- HgZn3S4 [Pm], at 6 GPa: PBEsol lowest optical phonon at the zone centre (negative if imaginary) 18.12 cm⁻¹
- CoPtGeSi [Pm], -0.75% biaxial strain in the (001) plane: PBE volume 14 Å³ per atom